r2SCAN meta-GGA predicts that Ga4AlAs2Sb3 (Imm2, No. 44) (biaxially strained by -2% in the (100) plane) has an energy relative to the unstrained cell of 9.304 meV/atom and a mean in-plane stress, positive in tension of -2.782 GPa.